reaction IrCp(CO)2* → Ir(CO)2* + (Cp)* on Ir(111) precovered with 5.6 NH per nm², cell cross-section 1.61 nm^2
functional: harmonic transition-state theory on r2SCAN+rVV10//rev-vdW-DF2
remark: the same calculation in rev-vdW-DF2 missed its lab check on clean surfaces' barriers; the layer has a lower arrangement that the search missed; the barrier may be too high, as the path starts above the reactants' lowest state; counts from the reactant's rearranged layer; the top may be too high, as its layer is in a higher form than the reactant's; the search may have missed a lower arrangement of the layer; no saddle was found on the path; may be too fast, as any rise to the separated fragments isn't counted
log10 of the reaction probability per collision from the gas (300 °C, if the layer doesn't block it): -3.9

bond-breaking step HCOOH* → CHOH* + O* on fluorine-precovered molybdenum (321), 10.8 F nm⁻², cell cross-section 1.11 nm^2
functional: harmonic transition-state theory on RPBE//rev-vdW-DF2
remark: any barrier to entering the layer is left out
log10 of the reaction probability per collision from the gas (300 °C, if the layer doesn't block it): -12.3

bond-breaking step HCHO* → HCO* + H* on fluorine-precovered ruthenium (0001), 11.8 F nm⁻², cell cross-section 1.02 nm^2
functional: harmonic transition-state theory on r2SCAN+rVV10//rev-vdW-DF2
remark: the same calculation in rev-vdW-DF2 missed its lab check on clean surfaces' barriers; the barrier may be far too high, as the path may not begin at the reactant's lowest pose; any barrier to entering the layer is left out
log10 of the reaction probability per collision from the gas (300 °C, if the layer doesn't block it): -1.7

the reaction Rh(EtCp)(chd)* → Rh(EtCp)* + chd* on Rh(111) precovered with 7.6 O per nm², 1.57 nm² cell, chd: 1,3-cyclohexadiene
functional: harmonic transition-state theory on r2SCAN+rVV10//rev-vdW-DF2
remark: the same calculation in rev-vdW-DF2 missed its lab check on clean surfaces' barriers; the layer has a lower arrangement that the search missed; counts from the reactant's rearranged layer; the top may be too high, as its layer is in a higher form than the reactant's; the search may have missed a lower arrangement of the layer; any barrier to entering the layer is left out; DFT didn't follow the whole path; the slab's lower magnetic state isn't used; may be too fast, as any rise to the separated fragments isn't counted
log10 of the reaction probability per collision from the gas (300 °C, if the layer doesn't block it): -0.4